{"compound": "tetragonal Be₂Cd₃SeTe₄", "space_group": "I4̄m2", "method": "GGA-PBEsol", "remark": "without LO-TO splitting", "maximum zone-center phonon frequency (no LO-TO splitting) [cm⁻¹]": 452}
{"compound": "cubic In₃MgO", "space_group": "Pm3̄m", "method": "DFT-LDA", "remark": "without LO-TO splitting", "maximum zone-center phonon frequency (no LO-TO splitting) [cm⁻¹]": 170}
{"compound": "orthorhombic AuCuRb₂C₄", "space_group": "Pmmm", "method": "r²SCAN", "remark": "without LO-TO splitting", "maximum zone-center phonon frequency (no LO-TO splitting) [cm⁻¹]": 2037}
{"compound": "orthorhombic NiPtRu₂", "space_group": "Pmmm", "method": "GGA-PBEsol", "remark": "without LO-TO splitting", "maximum zone-center phonon frequency (no LO-TO splitting) [cm⁻¹]": 237}
{"compound": "rhombohedral Ga₃RuMg₂", "space_group": "R3̄m", "system": "(0001) biaxial strain, ε_∥ = -3%, ε_⊥ = 0", "method": "r²SCAN", "remark": "without LO-TO splitting", "maximum zone-center phonon frequency (no LO-TO splitting) [cm⁻¹]": 351}
{"compound": "hexagonal RuNbSi", "space_group": "P6̄m2", "system": "under biaxial strain of +1% in the (101̄0) plane", "method": "r²SCAN", "remark": "without LO-TO splitting", "maximum zone-center phonon frequency (no LO-TO splitting) [cm⁻¹]": 368}
{"compound": "Zn2SiO4", "space_group": "Cmmm", "method": "MACE-MPA-0 (machine-learned potential)", "remark": "without LO-TO splitting", "maximum zone-center phonon frequency (no LO-TO splitting) [cm⁻¹]": 807}
{"compound": "rhombohedral Cd₄ZnS₂Se₃", "space_group": "R3m", "system": "under biaxial strain of +2% in the (0001) plane", "method": "Stillinger-Weber (force field)", "remark": "without LO-TO splitting", "maximum zone-center phonon frequency (no LO-TO splitting) [cm⁻¹]": 390}
{"compound": "orthorhombic ordered Ba₀.₅Sr₀.₂₅Ca₀.₂₅", "space_group": "Cmm2", "method": "GGA-PBEsol", "remark": "without LO-TO splitting", "maximum zone-center phonon frequency (no LO-TO splitting) [cm⁻¹]": 121}
{"compound": "triclinic CuCs₃F₆", "space_group": "P1̄", "system": "at 2 GPa", "method": "SevenNet-l3i5 (machine-learned potential)", "remark": "doubtful; without LO-TO splitting", "maximum zone-center phonon frequency (no LO-TO splitting) [cm⁻¹]": 473}
{"compound": "triclinic NbZnLaCaO₆", "space_group": "P1", "method": "SevenNet-0 (machine-learned potential)", "remark": "without LO-TO splitting", "maximum zone-center phonon frequency (no LO-TO splitting) [cm⁻¹]": 726}
{"compound": "tetragonal InHfS", "space_group": "P4/nmm", "method": "GGA-PBEsol", "remark": "without LO-TO splitting", "maximum zone-center phonon frequency (no LO-TO splitting) [cm⁻¹]": 305}
{"compound": "tetragonal PdTi₂Mg₂", "space_group": "I4/mmm", "method": "HSE", "remark": "without LO-TO splitting", "maximum zone-center phonon frequency (no LO-TO splitting) [cm⁻¹]": 258}
{"compound": "trigonal ZnCd₂SeTe₂", "space_group": "P3m1", "method": "r²SCAN", "remark": "without LO-TO splitting", "maximum zone-center phonon frequency (no LO-TO splitting) [cm⁻¹]": 210}
{"compound": "cubic Ni₂GeO₄", "space_group": "Fd3̄m", "system": "at 4 GPa", "method": "GGA-PBEsol", "remark": "without LO-TO splitting", "maximum zone-center phonon frequency (no LO-TO splitting) [cm⁻¹]": 694}
{"compound": "orthorhombic Be₂CdS₂Se", "space_group": "Imm2", "system": "+1.6% strain along the [100] axis, no transverse cell relaxation", "method": "GGA-PBEsol", "remark": "without LO-TO splitting", "maximum zone-center phonon frequency (no LO-TO splitting) [cm⁻¹]": 554}
{"compound": "Zr2VFe3", "space_group": "R-3m", "system": "at 12 GPa", "method": "MACE-MPA-0 (machine-learned potential)", "remark": "without LO-TO splitting", "maximum zone-center phonon frequency (no LO-TO splitting) [cm⁻¹]": 319}
{"compound": "cubic Hf₃N₄", "space_group": "I4̄3d", "system": "under uniaxial strain of -1.5% in the [110] direction", "method": "GGA-PBEsol", "remark": "without LO-TO splitting", "maximum zone-center phonon frequency (no LO-TO splitting) [cm⁻¹]": 684}
{"compound": "monoclinic Bi₂Ba₂O₂Te₃", "space_group": "C2/m", "method": "r²SCAN", "remark": "without LO-TO splitting", "maximum zone-center phonon frequency (no LO-TO splitting) [cm⁻¹]": 509}
{"compound": "SrMgAg2In2", "space_group": "P-3m1", "system": "+4.5% shear strain between [1-100] and [0001]", "method": "PET-MAD-S 1.6 (machine-learned potential)", "remark": "without LO-TO splitting", "maximum zone-center phonon frequency (no LO-TO splitting) [cm⁻¹]": 191}
{"compound": "rhombohedral AuSr₂O₂Cl", "space_group": "R3̄m", "method": "GGA-PBEsol", "remark": "without LO-TO splitting", "maximum zone-center phonon frequency (no LO-TO splitting) [cm⁻¹]": 600}
{"compound": "tetragonal SnZr₂", "space_group": "I4/mmm", "method": "HSE", "remark": "without LO-TO splitting", "maximum zone-center phonon frequency (no LO-TO splitting) [cm⁻¹]": 214}
{"compound": "L11 CuPt", "system": "at 9 GPa", "method": "GGA-PBEsol", "remark": "without LO-TO splitting", "maximum zone-center phonon frequency (no LO-TO splitting) [cm⁻¹]": 268}
{"compound": "monoclinic TaLuS₄", "space_group": "C2/c", "system": "under uniaxial strain of +1.5% in the [001] direction", "method": "r²SCAN", "remark": "without LO-TO splitting", "maximum zone-center phonon frequency (no LO-TO splitting) [cm⁻¹]": 436}
{"compound": "cubic SnLa₃O", "space_group": "Pm3̄m", "method": "HSE", "remark": "without LO-TO splitting", "maximum zone-center phonon frequency (no LO-TO splitting) [cm⁻¹]": 352}
{"compound": "tetragonal ordered Na₀.₅Rb₀.₅Au", "space_group": "P4/mmm", "method": "PET-OMAD-S (machine-learned potential)", "remark": "without LO-TO splitting", "maximum zone-center phonon frequency (no LO-TO splitting) [cm⁻¹]": 169}
{"compound": "Rh3PtGa2", "space_group": "P-3m1", "method": "GGA-PBEsol", "remark": "without LO-TO splitting", "maximum zone-center phonon frequency (no LO-TO splitting) [cm⁻¹]": 231}
{"compound": "Sc4Au6LiCu", "space_group": "I4mm", "method": "SevenNet-0 (machine-learned potential)", "remark": "without LO-TO splitting", "maximum zone-center phonon frequency (no LO-TO splitting) [cm⁻¹]": 368}
{"compound": "rhombohedral Zn₃HgSe₂Te₂", "space_group": "R3m", "method": "Stillinger-Weber (force field)", "remark": "without LO-TO splitting", "maximum zone-center phonon frequency (no LO-TO splitting) [cm⁻¹]": 311}
{"compound": "trigonal Ge₃S₂Se₄", "space_group": "P3̄m1", "method": "BEEF-vdW", "remark": "without LO-TO splitting", "maximum zone-center phonon frequency (no LO-TO splitting) [cm⁻¹]": 361}
{"compound": "tetragonal Pt₅CdP", "space_group": "P4/mmm", "method": "HSE", "remark": "without LO-TO splitting", "maximum zone-center phonon frequency (no LO-TO splitting) [cm⁻¹]": 328}
{"compound": "cubic AuMg₂As", "space_group": "Fm3̄m", "method": "optB88-vdW", "remark": "without LO-TO splitting", "maximum zone-center phonon frequency (no LO-TO splitting) [cm⁻¹]": 211}